| Formula | Space group | Method | Near-Fermi-level density of states (DOS, window half-width ≈ 0.2 eV) [states/eV per atom] |
|---|---|---|---|
| B3Os2 | P6_3/mmc | LDA (VWN) | 0.162 |